Calculations on the (10-10) surface of ZrNi3Zn2 (P-3m1) (7.2 Å film) with r2SCAN+rVV10 yield a surface energy σ of 2.07 J m-2.